Computed values

Within optB86b-vdW, Sn2Si4C5Ge (space group Cm) is found to have a density of states within about 0.4 eV of the Fermi level of 0.081 states/eV per atom.
NbTa6C7 (space group R-3m, no. 166) was studied in SCAN, where its density of states within about 0.4 eV of the Fermi level equals 0.301 states/eV per atom.